Calculated properties

Q: What does HSE06 give for a neutral F interstitial in Ga5AlAs5Sb (space group Pm) (24-atom cell)?
A: The calculated widest DOS gap near the Fermi level EF is 0.804 eV and the calculated HOMO-LUMO energy gap ΔEHL is 0.000 eV.

Task: estimate the PBEsol result for Sc2SiTe (space group R-3m).
Answer: volume per atom 22.1 A^3/atom

Q: What does HSE06+D3(BJ) give for a slab model of the (10-10) surface of MgO3Zn2 (t_film ≈ 10 Å, surface ∥ parent {211}_cubic)?
A: The electron affinity χ is 4.95 eV.

Q: What does PBEsol give for Zr at the Zn position (site 2 of 2) in 4H-SZn (site fraction 1/16) (remark: doubtful: the moment doesn't fit the electron count, so bands are partly filled on this k-mesh)?
A: The cell spin magnetic moment is 1.889 μ_B and the largest single-site spin moment (m_max) is 0.828 μ_B.

Task: estimate the r2SCAN result for Ti3Mo5 (space group C2/m).
Answer: volume per atom 15.7 A^3/atom

Task: estimate the HSE06 result for a (100)-oriented surface of EuGe3Ni (space group I4mm) (film 4.3 angstroms in thickness).
Answer: spin polarization near EF -8.87 % and largest single-site spin moment (m_max) 7.007 μ_B

Task: estimate the LDA+SOC result for a (111)-oriented surface of AuCu3-type Ir3U (film 4.6 angstroms in thickness).
Answer: E_vac − EF 4.34 eV

Task: estimate the r2SCAN result for the neutral S vacancy in a sheet of Ga2STe (supercell size: 48 atoms) (remark: doubtful).
Answer: electron affinity χ 4.05 eV

Q: What does HSE06 give for a (110)-oriented surface of Ag3IrY4 (space group P4/mmm) (film 7.4 angstroms in thickness)?
A: The DOS within ~0.2 eV of EF is 0.634 states/eV per atom.

Q: What does r2SCAN give for a (11-20)-oriented surface of C2MoTaV (space group R3m) (film 7.6 angstroms in thickness)?
A: The surface energy per unit area is 3.20 J m-2.

Task: estimate the r2SCAN result for a neutral Pd vacancy in PdAu6 (space group P4/mmm) (28-atom cell).
Answer: DOS within ~0.4 eV of EF 0.270 states/eV per atom

Q: What does LDA give for a (110)-oriented surface of Pb5STe4 (space group C2/m) (film 8.5 angstroms in thickness)?
A: The electron affinity χ is 3.98 eV.